Simulation summary

Y$_2$CoPt$_3$Si$_4$ (space group P$\bar{4}$m2) was studied in PBEsol, where its lowest optical phonon at the zone centre (negative if imaginary) equals 74.94 cm⁻¹.
Within PET-MAD-S 1.6 (machine-learned potential), Ti$_5$Au (space group C2/m) (remark: doubtful: it relaxed to a cell whose proportions differ from the given one's by over 8%) is found to have a lowest optical phonon at the zone centre (negative if imaginary) of 104.4 cm⁻¹.
V$_8$CrMo$_3$ (space group C2/m) was studied in PBEsol, where its lowest optical phonon at the zone centre (negative if imaginary) equals 159.8 cm⁻¹.
CsMg$_2$Cd$_2$As$_3$ (space group Pmmm) was studied in PET-MAD-S 1.6 (machine-learned potential), where its lowest optical phonon at the zone centre (negative if imaginary) equals 44.65 cm⁻¹.
Within PET-OMat-S (machine-learned potential), FeCoCd (space group P3m1) is found to have a lowest optical phonon at the zone centre (negative if imaginary) of 77.74 cm⁻¹.
MoCr$_4$Ga (space group F$\bar{4}$3m) was studied in PBEsol, where its lowest optical phonon at the zone centre (negative if imaginary) equals 175.6 cm⁻¹.
Within PET-OMat-S (machine-learned potential), Zn$_5$SnS$_5$Se (space group Pm) is found to have a lowest optical phonon at the zone centre (negative if imaginary) of 43.99 cm⁻¹.
Cs$_2$FeSe$_2$O$_6$ (space group R$\bar{3}$m) was studied in r2SCAN, where its lowest optical phonon at the zone centre (negative if imaginary) equals -590.8 cm⁻¹.
CuAg7 (space group Fm-3m) was studied in MACE-MPA-0 (machine-learned potential), where its lowest optical phonon at the zone centre (negative if imaginary) equals 49.43 cm⁻¹.
Within SevenNet-0 (machine-learned potential), Fe$_5$GaZn$_2$ (space group P4/mmm) is found to have a lowest optical phonon at the zone centre (negative if imaginary) of 68.78 cm⁻¹.
Within MACE-MPA-0 (machine-learned potential), NiAgIr3 (space group Cm) is found to have a lowest optical phonon at the zone centre (negative if imaginary) of 82.57 cm⁻¹.
Within SevenNet-0 (machine-learned potential), Y$_3$Ni$_2$AuAl$_3$ (space group P$\bar{6}$2m) is found to have a lowest optical phonon at the zone centre (negative if imaginary) of 65.27 cm⁻¹.